Simulation summary

hexagonal KCaScF6 (space group P-6) / GGA-PBEsol / formation energy: -3.65 eV per atom
trigonal CsLiTeCl6 (space group P312) / PET-MAD-S 1.6 (machine-learned potential) / formation energy: -1.42 eV per atom
trigonal Na6OTe2 (space group P-3m1) / GGA-PBEsol / formation energy: -1.00 eV per atom
tetragonal ScAuGaAl4 (space group P4/mmm) / r²SCAN / formation energy: -0.34 eV per atom